DFT results

Compound & Space group & Case & Functional & Remark & Relative enthalpy ΔH vs. the R-3m polymorph [meV per atom] \\
\hline
monoclinic Se & C2/m & at a pressure of 8 GPa & LDA & doubtful: the k-mesh, or the interpolation on it, may be too coarse & -4.860 \\
1T-TiSe$_{2}$ & - & 4 GPa, 1T-type octahedral starting geometry & LDA & doubtful: it includes the strain energy of another functional's geometry & -82.88 \\